crystal & space group & system & functional & remark & ΔE_overall per atom removed [eV] \\
\hline
AlF3(s) & R-3c & etch reaction AlF3(s) + CH4(g) → AlF2(CH3)(g) + HF(g) & rev-vdW-DF2//r2SCAN+rVV10 & only r2SCAN+rVV10 has a lab check's verdict & 4.50 \\